Calculated properties

Crystal, Symmetry, System, Functional, Result
TaW, Cmmm, "(100) surface, 9.7 Å film", r2SCAN, density of states within about 0.2 eV of the Fermi level 1.158 states/eV per atom
reidite (zirconium silicate), -, -, HSE06@PBE, calculated smallest direct gap 6.575 eV